Calculations on a PdAu7(111) slab [No. 225] with r²SCAN yield a surface energy γ of 0.98 J/m².
Calculations on an YNi5B2(100) slab [No. 71] (spin polarisation off) with r²SCAN yield a surface energy γ of 2.25 J/m².
With r²SCAN, we obtain for a Sr2Ag12Al5(01-11) slab [No. 166] a surface energy γ of 0.97 J/m².
Calculations on an Al5As3Se3(100) slab [No. 25] with r²SCAN yield a surface energy γ of 0.69 J/m².
Calculations on a SrMn2F6(11-20) slab [No. 162] with r²SCAN+U yield a surface energy γ of 0.59 J/m².
With r²SCAN, we obtain for the (312) surface of tetragonal Fe2B [I4/mcm] a surface energy γ of 2.73 J/m².
With r²SCAN, we obtain for a Pd2NbAl(100) slab [No. 225] a surface energy γ of 1.91 J/m².
Calculations on a La2Co2Br(0001) slab [No. 187] with r²SCAN yield a surface energy γ of 0.39 J/m².
With r²SCAN, we obtain for the (001) surface of Zr10NiSnSb4 [I422] (no spin) a surface energy γ of 1.54 J/m².
Calculations on a Pd5GeSb(0001) slab [No. 185] with r²SCAN yield a surface energy γ of 1.21 J/m².
With r²SCAN+rVV10, we obtain for a CsHoCdTe3(010) slab [No. 63] a surface energy γ of 0.29 J/m².
With r²SCAN, we obtain for a BeCdGe2Sb4(102) slab [No. 82] a surface energy γ of 0.58 J/m².
Calculations on a Fe6Ge2B(10-10) slab [No. 189] with r²SCAN yield a surface energy γ of 1.62 J/m².
Calculations on a Ta2CoAl8(113) slab [No. 123] (spin polarisation off) with r²SCAN yield a surface energy γ of 1.16 J/m².
With r²SCAN+rVV10, we obtain for the (010) surface of BaP2 [P21/c] (remark: may be polar) a surface energy γ of 0.79 J/m².
Calculations on a SrSn3Se4(11-1) slab [No. 6] with r²SCAN yield a surface energy γ of 0.28 J/m².
Calculations on the (101) surface of HfAl [P4/mmm] with r²SCAN yield a surface energy γ of 1.73 J/m².
With r²SCAN+rVV10, we obtain for the (102) surface of Ag2HgSiTe4 [I-4] a surface energy γ of 0.40 J/m².
Calculations on the (100) surface of Ta4SiB [P4/mcc] with r²SCAN yield a surface energy γ of 3.11 J/m².
With r²SCAN, we obtain for the (001) surface of Zr4GaC2 [Cmcm] a surface energy γ of 1.96 J/m².
With r²SCAN, we obtain for a SrRh2P2(103) slab [No. 139] a surface energy γ of 0.80 J/m².
Calculations on an Ag2InGaSe4(121) slab [No. 82] with r²SCAN yield a surface energy γ of 0.45 J/m².
Calculations on a Pt8Si2B(111) slab [No. 12] with r²SCAN yield a surface energy γ of 1.67 J/m².
Calculations on a NdHf2N3(0001) slab [No. 164] with r²SCAN yield a surface energy γ of 1.87 J/m².
Calculations on the (010) surface of KMgAsO4 [Pna21] with r²SCAN yield a surface energy γ of 0.61 J/m².
Calculations on a (20-21)-oriented surface of Mg2SiO4 (magnesium orthosilicate) [No. 164] with r²SCAN yield a surface energy γ of 1.59 J/m².
With r²SCAN, we obtain for the (100) surface of MgSc2Te4 [Fd-3m] a surface energy γ of 0.48 J/m².
With r²SCAN, we obtain for a LaNiIn4(100) slab [No. 63] (spin polarisation off) a surface energy γ of 0.89 J/m².
With r²SCAN+rVV10, we obtain for a SrYCuTe3(130) slab [No. 63] a surface energy γ of 0.52 J/m².
Calculations on a Zr4GeC3(20-23) slab [No. 194] with r²SCAN yield a surface energy γ of 2.30 J/m².
With r²SCAN, we obtain for a CaMg2NiGe3(20-1) slab [No. 12] (spin polarisation off) a surface energy γ of 0.59 J/m².
With r²SCAN+rVV10, we obtain for a RbHfSe2(10-10) slab [No. 164] a surface energy γ of 0.47 J/m².